Calculated properties

HfGe3O8 in P2 by mBJ => calculated band gap 4.60 eV
VPt3Se4Te4 in P3m1, spins alternating (0001) planes by r2SCAN+D3(BJ) => average DOS within approximately ±0.4 eV of the Fermi level 0.400 states/eV per atom, highest spin magnetic moment among all atomic sites 1.869 μ_B, total energy referenced to the ferromagnetically initialised calculation 0.93 meV per V atom
Ta3Cr5 in P4/mmm by PBEsol => formation energy per atom 0.01 eV per atom
ordered Mg0.5Zn0.5O in C2/m, at 8 GPa by r²SCAN => directionally averaged hole effective mass (harmonic mean) 1.054 mₑ
RbBaP in F-43m by RS-DDH => calculated direct gap E_g,dir 2.083 eV, 50th-percentile optical transition energy 4.441 eV
Cu2HgPbSe2Te2 in C2, -3% uniaxial strain along [001] by HSE06 => average DOS within approximately ±0.2 eV of the Fermi level 0.089 states/eV per atom
AgCu in P4/mmm, +1% uniaxial strain along [100] by PBEsol => average DOS within approximately ±0.2 eV of the Fermi level 0.285 states/eV per atom, E_strain 0.194 meV atom⁻¹
ordered MoS1.5Te0.25Se0.25 in P1 by r2SCAN+D3(BJ) => lattice parameter along the a axis 6.449 Å, cell length b 6.449 Å, c 6.643 Å, D_calc 5.645 g/cm³, ⟨d_NN⟩ 2.434 Å
Nb2Fe3Co in P63/mmc by GAM => average DOS within approximately ±0.4 eV of the Fermi level 1.190 states/eV per atom, spin polarization near E_F 2.69 %, highest spin magnetic moment among all atomic sites 2.613 μ_B
HfNbAg in I4mm by LDA => formation energy per atom 0.03 eV per atom
BaPbAl4S8 in P422, +3% biaxial strain in the (100) plane, other dimensions held by AM05 => calculated direct gap E_g,dir 2.978 eV
CrGa in I-4m2 by PBEsol => net magnetization 0.00 μB per atom
BaPb3 in R-3m by rSCAN => average DOS within approximately ±0.4 eV of the Fermi level 0.487 states/eV per atom
W2CrSe4Te2 in P3m1, at 2 GPa by r2SCAN+rVV10 => lattice parameter along the a axis 3.327 Å, c 20.15 Å, D_calc 8.519 g/cm³, ⟨d_NN⟩ 2.551 Å, shortest W nearest-neighbour distance 2.535 Å, maximum first-shell W–neighbour separation r_max 2.536 Å
ScPt2Cd in P4/mmm by PBEsol => bulk modulus B_0 164 GPa
UAsTe in P4/nmm, +4.5% biaxial strain in the (001) plane by MACE-MPA-0 (machine-learned potential) => lowest q = 0 optical phonon frequency ν_opt (minus sign if imaginary) 53.07 cm-1